First-principles data

YHfZn4 [Pmmm]; r2SCAN; dip position in the reflection spectrum 420 nm; reflectivity at the dip 36 %
Ru2SnGe [P4/mmm]; r2SCAN; dip position in the reflection spectrum 420 nm; reflectivity at the dip 45 %
Sc4RuCu2Zn [R-3m]; r2SCAN; dip position in the reflection spectrum 650 nm; reflectivity at the dip 42 %
In5Bi [C2/m]; r2SCAN; dip position in the reflection spectrum 740 nm; reflectivity at the dip 80 %
MgRuPdSn [F-43m]; r2SCAN; dip position in the reflection spectrum 480 nm; reflectivity at the dip 36 %
Pd5AgAl6 [P2/m]; r2SCAN; dip position in the reflection spectrum 560 nm; reflectivity at the dip 17 %
LaIrSb2 [Cmmm]; r2SCAN+rVV10; dip position in the reflection spectrum 420 nm; reflectivity at the dip 44 %
ScHf2ZrAs4 [P2/m]; r2SCAN; dip position in the reflection spectrum 660 nm; reflectivity at the dip 35 %
Sc2NiCu [P4/mmm]; r2SCAN; dip position in the reflection spectrum 390 nm; reflectivity at the dip 33 %
La2SiP4 [P21/m]; r2SCAN; dip position in the reflection spectrum 610 nm; reflectivity at the dip 32 %
La2Rh2Sn [C2/c]; r2SCAN; dip position in the reflection spectrum 460 nm; reflectivity at the dip 48 %
CuCr2PuO8 [Cmmm]; r2SCAN+U; dip position in the reflection spectrum 670 nm; reflectivity at the dip 23 %
CrFe4Ir [F-43m]; r2SCAN; dip position in the reflection spectrum 540 nm; reflectivity at the dip 53 %
ScCuZn [Amm2]; r2SCAN; dip position in the reflection spectrum 410 nm; reflectivity at the dip 39 %
HfTiPd4 [C2/m]; r2SCAN; dip position in the reflection spectrum 690 nm; reflectivity at the dip 41 %
Co2MnSi [P4/mmm]; r2SCAN; dip position in the reflection spectrum 740 nm; reflectivity at the dip 41 %
CaMgRh [P-62m]; r2SCAN; dip position in the reflection spectrum 390 nm; reflectivity at the dip 53 %
LaSc2O4 [Fd-3m]; r2SCAN; dip position in the reflection spectrum 650 nm; reflectivity at the dip 2 %
Y2BiSe [R-3m]; r2SCAN+rVV10; dip position in the reflection spectrum 610 nm; reflectivity at the dip 29 %
Y3Cu4Si2 [P-62m]; r2SCAN; dip position in the reflection spectrum 580 nm; reflectivity at the dip 44 %
Y2Au6Si3 [P-62m]; r2SCAN; dip position in the reflection spectrum 440 nm; reflectivity at the dip 38 %
Ho3Pd4Ge4 [Immm]; r2SCAN; dip position in the reflection spectrum 490 nm; reflectivity at the dip 43 %
LaSc2Zn [P4/mmm]; r2SCAN; dip position in the reflection spectrum 620 nm; reflectivity at the dip 55 %
LaPt2Ag2 [I4/mmm]; r2SCAN; dip position in the reflection spectrum 420 nm; reflectivity at the dip 42 %
ZrTi4Cu [P4/mmm]; r2SCAN; dip position in the reflection spectrum 420 nm; reflectivity at the dip 48 %
CuGe2Se4 [P-42m]; r2SCAN+rVV10; dip position in the reflection spectrum 700 nm; reflectivity at the dip 25 %
CaLa2Mg6 [P6/mmm]; r2SCAN; dip position in the reflection spectrum 740 nm; reflectivity at the dip 64 %
Cu2GaAl2 [Pmmn]; r2SCAN; dip position in the reflection spectrum 700 nm; reflectivity at the dip 57 %
ScPdPtGa [F-43m]; r2SCAN; dip position in the reflection spectrum 510 nm; reflectivity at the dip 32 %
SrY5Se6 [C2/m]; r2SCAN+rVV10; dip position in the reflection spectrum 420 nm; reflectivity at the dip 6 %
RuCuAl2 [P4/mmm]; r2SCAN; dip position in the reflection spectrum 450 nm; reflectivity at the dip 29 %
LaY5Au6 [Cmmm]; r2SCAN; dip position in the reflection spectrum 510 nm; reflectivity at the dip 40 %